Crystal	System	Method	Remark	Transition level above valence band of amorphous Si3N4 (0/-1) [eV]
interstitial Cu atom in the vicinity of the SiO2/Si3N4 interface	0.5 Å into the amorphous SiO2 from interface 2, bonded to 2 N + 2 O at charge +2, bonded to 1 N + 1 O + 2 Si at charge -1	HISS	one site in one model; a metastable level in HSE06; not converged with the cell's size; the same calculation in HSE06 missed its lab check	3.31